{"compound": "Mg3YNi8", "space_group": "R3m", "system": "Cd substituting for Mg (next to 4 Mg and 12 Ni), 1 in 12", "method": "PBEsol", "substitutional energy [eV]": 0.53}
{"compound": "CaCdPH", "space_group": "P6₃mc", "system": "scandium-on-calcium substitution, 1 out of 8", "method": "optB86b-vdW", "remark": "doubtful: it includes the strain energy of another functional's geometry", "substitutional energy [eV]": 1.34}
{"compound": "ZrNbSe2Te2", "space_group": "P2/m", "system": "Sb substituting for Te, 1 in 8", "method": "r²SCAN+D3(BJ)+SOC", "remark": "doubtful: it includes the strain energy of another functional's geometry", "substitutional energy [eV]": 1.15}
{"compound": "Cu₃AsS₄", "space_group": "P4̄3m", "system": "lead-on-arsenic substitution, 1 out of 4", "method": "r²SCAN", "substitutional energy [eV]": -0.49}